Ti4PdPt3Sn3Si in R3m by PET-OMAD-S (machine-learned potential) => formation energy from the elements -0.82 eV atom⁻¹